Computed values

polar Pca2₁ phase of ZrO2 with 6.25 cat.% Lu and 6.25 cat.% Ta, cell relaxed to zero stress, single Zr28Lu2Ta2O64 SQS, all units switched together via the tetragonal structure / r2SCAN+rVV10 / average relative displacement of anions and cations on polarization reversal 0.573 Å / mean effective charge of an anion over its switching displacement -1.97 e
polar orthorhombic HfO2 (Pca2₁) with N on 6.25% of anion sites, charge-compensated by vacancies on 3.12% of O sites, no applied stress, Hf32O58N4 supercell, polarization reversed uniformly by way of the tetragonal phase / r2SCAN+rVV10 (remark: the tetragonal structure is distorted) / average relative displacement of anions and cations on polarization reversal 0.437 Å / mean effective charge of an anion over its switching displacement -2.02 e
polar orthorhombic (Pca21) Hf0.5Zr0.5O2 with Ce on 18.8% of the cation sites, stress-free, one quasi-random Hf13Zr13Ce6O64 cell, uniform polarization reversal through the tetragonal structure / r2SCAN+rVV10 / average relative displacement of anions and cations on polarization reversal 0.501 Å / mean effective charge of an anion over its switching displacement -1.94 e
AlN (wurtzite), Zn content 25% and Hf content 25% of cation sites, fully relaxed, one Al24Zn12Hf12N48 SQS, uniform switching through the layered hexagonal (P6_3/mmc) structure / r2SCAN+rVV10 / average relative displacement of anions and cations on polarization reversal 1.096 Å / mean effective charge of an anion over its switching displacement -2.96 e
tellurium-doped HfO2 in the polar Pca2_1 phase, Te on 12.5% of cation sites, stress-free, one Hf28Te4O64 SQS, homogeneous ferroelectric reversal, oxygen shifting across the cation planes via the Pbcm phase / r2SCAN+rVV10 / average relative displacement of anions and cations on polarization reversal 0.736 Å / mean effective charge of an anion over its switching displacement -2.18 e
tin-doped ZrO2 in the polar Pca2_1 phase, Sn on 18.8% of cation sites, stress-free, one Zr26Sn6O64 SQS, homogeneous ferroelectric reversal, oxygen shifting across the cation planes via the Pbcm phase / r2SCAN+rVV10 / average relative displacement of anions and cations on polarization reversal 0.778 Å / mean effective charge of an anion over its switching displacement -2.05 e
polar Pca2₁ phase of HfO2 with 3.12 cat.% Lu and 3.12 cat.% Nb, σ = 0, one Hf30LuNbO64 SQS supercell, coherent polarization reversal with polar/spacer layer exchange / r2SCAN+rVV10 / average relative displacement of anions and cations on polarization reversal 0.571 Å / mean effective charge of an anion over its switching displacement -1.95 e
polar orthorhombic (Pca21) HfO2 with Mg on 3.12% of the cation sites and compensating vacancies on 1.56% of the O sites, (001) film at -3% biaxial strain, one quasi-random Hf31MgO63 cell, uniform polarization reversal with the polar and spacer layers swapping roles / r2SCAN+rVV10 / average relative displacement of anions and cations on polarization reversal 0.589 Å / mean effective charge of an anion over its switching displacement -2.05 e